First-principles data

compound, system, functional, remark, ¹¹⁵In quadrupolar coupling constant C_Q [MHz]
amorphous InGaZnO4 of low density (5.24 g/cm³), "In atom (bonded to 4 O; to 5 O without the defect; 2.10 Å from the defect) at an O vacancy holding one H (charge +1; as H on metal; the missing O was bonded to 1 In, 1 Ga and 1 Zn; nearest metals In at 2.1 Å, Zn at 2.4 Å, Ga at 3.3 Å, In at 3.5 Å and Zn at 3.7 Å)", HSE06 on r2SCAN geometries, "such values missed their lab check, which had only other elements; a learned potential made the glass; includes a lasting rearrangement of the glass", -274